Computed values

Within HSE06, oxygen interstitial in melt-quenched amorphous InGaZnO4 (270 K/ps) (at a site where it rests at charge 0 as a peroxide ion, with O bonded to Zn at 2.00 Å, In at 2.07 Å, Ga at 2.30 Å, and O bonded to Ga at 1.95 Å, In at 2.31 Å, In at 2.56 Å) (remark: a learned potential made the glass; not checked against measurements, and a related check on crystals missed; a single hole may be bound too weakly; one site in one model; includes a lasting rearrangement of the glass) is found to have an Ec − ε(−2/−1) of 1.31 eV and an ε(−2/−1) − Ev of 1.29 eV.